Simulation summary

When the Mo_Cr defect (3-fold site) in Cr23C6 (Fm-3m, #225) (1 in 23) is calculated with MS-B86bl, the substitution energy is 0.6 eV.
When the Zn_Ga defect in Sr2Au3Ga (Pmm2, #25) (1 in 4) is calculated with DFT-r2SCAN, the substitution energy is 0.3 eV.
We ran DFT-PBEsol on the Ba_Nb defect in NbS (P3m1, #156) (1 in 18) and found that its substitution energy is 2.6 eV.
When the Te_Se defect (site 2 of 3) in SnPSe3 (P21/c, #14) (1 in 24) is calculated with DFT-HSE06, the substitution energy is 0.4 eV.
When the Pb_Ru defect in RuSn2 (I4/mcm, #140) (1 in 8) is calculated with SevenNet-0 (machine-learned potential), the substitution energy is 2.5 eV.
When the Ga_Sn defect (site 2 of 2) in ordered Sn0.6Ge0.4Se2 (P-3m1, #164) (1 in 9) is calculated with DFT-HSE06 (remark: doubtful: it includes the strain energy of another functional's geometry), the substitution energy is 0.8 eV.
We ran DFT (LDA) on the Ge_P defect (site 4 of 5) in ordered In0.5Al0.5P0.625Sb0.375 (Pm, #6) (1 in 10) (remark: doubtful: it includes the strain energy of another functional's geometry) and found that its substitution energy is 1.0 eV.
When the Ga_Al defect (12-fold site) in CoAg2Al2 (I4mm, #107) (1 in 10) is calculated with DFT (LDA) (remark: doubtful: it includes the strain energy of another functional's geometry), the substitution energy is 0.3 eV.
We ran DFT-PBEsol on the Au_Hf defect in HfWSi (Pnma, #62) (1 in 8) and found that its substitution energy is 2.9 eV.
We ran DFT-HSE06 on the I_Se defect in Zn3Se2Te (Imm2, #44) (1 in 10) (remark: doubtful: it includes the strain energy of another functional's geometry) and found that its substitution energy is 2.3 eV.
We ran DFT-r2SCAN on the B_S defect (site 3 of 3) in Sc6GeS5 (C2/m, #12) (1 in 20) (remark: doubtful) and found that its substitution energy is 2.6 eV.
When the Te_Se defect in Ni3Bi2Se2 (I213, #199) (1 in 8) is calculated with DFT-r2SCAN, the substitution energy is 0.6 eV.
When the Se_S defect in Y6ZnTe3S2 (C2/m, #12) (1 in 6) is calculated with r2SCAN+SOC (remark: doubtful: it includes the strain energy of another functional's geometry), the substitution energy is 0.4 eV.
When the Ta_Ti defect in TiMnPtAl (F-43m, #216) (1 in 8) is calculated with AM05 (remark: doubtful: it includes the strain energy of another functional's geometry), the substitution energy is 1.1 eV.
We ran DFT (LDA) on Mn substituting for V in VN (I41md) (1 in 18) (remark: doubtful: it includes the strain energy of another functional's geometry) and found that its substitution energy is 2.5 eV.
When the W_Ti defect (next to 8 Ga and 4 Ti) in Ti3Ga5 (Pmmm, #47) (1 in 12) is calculated with PET-OMat-S (machine-learned potential), the substitution energy is 1.3 eV.
We ran r2SCAN+rVV10 on the Te_S defect in RhSnS (P-1, #2) (1 in 12) and found that its substitution energy is 0.9 eV.
When the Bi_Se defect (site 4 of 4) in Ta3MnSe8 (Imm2, #44) (1 in 16) is calculated with PET-OMat-S (machine-learned potential) (remark: not the ground state; doubtful: it includes the strain energy of another functional's geometry), the substitution energy is 1.1 eV.
We ran r2SCAN+rVV10 on the Rh_Co defect in CaCoSi (P4/nmm, #129) (1 in 8) and found that its substitution energy is -1.1 eV.
When the In_Al defect in TiCu3Al2 (P63/mmc, #194) (1 in 12) is calculated with r2SCAN+SOC, the substitution energy is 0.8 eV.
We ran r2SCAN+D3(BJ)-ATM on the Sn_Mg defect in chalcopyrite MgSiP2 (1 in 10) and found that its substitution energy is 3.0 eV.
When the Au_Rh defect in Hf2RhAl3 (R-3m, #166) (1 in 4) is calculated with DFT-PBEsol, the substitution energy is 0.7 eV.
When Sc substituting for Ti (next to 12 Nb and 2 Ti) in Ti3Nb13 (Amm2) (1 in 6) is calculated with MACE-MPA-0 (machine-learned potential), the substitution energy is 0.4 eV.
We ran OFR2 on the Zr_Ca defect in ordered Sr0.5Ca0.5Si2 (I-4m2, #119) (1 in 5) (remark: doubtful: it includes the strain energy of another functional's geometry) and found that its substitution energy is 0.7 eV.